Computed values

[r2SCAN meta-GGA] W2Mo7Pt3 in #6, Hf_Mo center (site 3 of 4), 1 in 14: substitution energy = -0.53 eV